PdSn3O8 (R-3m) was studied in r2SCAN+U+rVV10, where its ΔHf equals -1.4 eV/atom.

Within r2SCAN, interstitial P in Mg2Cd3In6 (P-1) (remark: sensitive to the k-mesh) is found to have an interstitial phosphorus binding energy of 0.10 eV.

Within r2SCAN, ZrNiAl (P-62m) is found to have a crystal density of 6.18 g/cc, an energy relative to competing phases of -60 meV atom⁻¹, an E_coh of 5.32 eV/atom and a DOS at EF of 0.35 per eV per atom.

Ca16SnV15O48 (P-1) was studied in r2SCAN+U, where its modulus of elasticity in shear equals 93 GPa and its Young's modulus of elasticity equals 238 GPa.

CuCd16Zn16Te32 (I-4m2) (spin-restricted) was studied in r2SCAN+rVV10, where its cell volume per atom equals 31 Å³ per atom.

Within PBEsol, PdAs2O6 (P-31m) is found to have a bulk modulus of 163 GPa.

A B interstitial defect in palladium(II) selenide (P4_2/mbc) was studied in the study of a defect (r2SCAN, against HSE06's band edges), where its E_f(defect) at EF = (EV + EC)/2 for the most favorable chemical potentials equals 1.31 eV and its formation energy of the interstitial with the Fermi level at midgap, referenced to the pure element equals 1.19 eV.

MnTi3S8 (R-3m) was studied in r2SCAN+rVV10, where its ΔHf equals -1.3 eV/atom.

Within r2SCAN, the (201) BaPd3Ag2 surface (Cmmm) is found to have a γ_surf of 1.0 J m⁻².

LuInO3 (P63cm) was studied in the study of doping limits (r2SCAN, against HSE06's band edges), where its n-type pinning energy below the CBM equals -1.05 eV and its p-type doping limit relative to the valence band maximum equals 0.94 eV.

YCu2 (Imma) was studied in r2SCAN, from the Fermi surface, where its average Drude plasma frequency equals 4.26 eV.

the (110) aluminate sodalite Sr4Al6O12S surface was studied in r2SCAN, where its γ_surf equals 1.3 J m⁻².